formula	symmetry	functional	result	measured
rock-salt ZrO	Fm-3m	LAK	electronic density of states near the Fermi level (within about 0.2 eV) 0.487 states/eV per atom; ⟨v$_F$⟩ 7.234 10⁵ m/s	-
hexagonal CrSi$_2$	-	PBE0-1/3	calculated E$_g$ (direct) 2.986 eV	smallest direct gap 0.67 eV (optical absorption)